Simulation summary

hexagonal La<sub>2</sub>O<sub>3</sub>, Cr<sub>La</sub>, charge -2, spin 5/2, about C1 symmetry, nucleus: La with 7 O at 2.35 to 2.95 Å, 3.37 Å from the atom with the most spin, mean of 2 alike by PBEsol on HSE06 geometries (remark: hardly checked against measurements for such a metal; this charge is never the stable one; the ground state is unsure; the isotropic part lacks core polarization) → A<sub>iso</sub>(¹³⁹La) 2.93 MHz, anisotropic HF constant b of ¹³⁹La (defined by A∥ = a + 2b) 0.76 MHz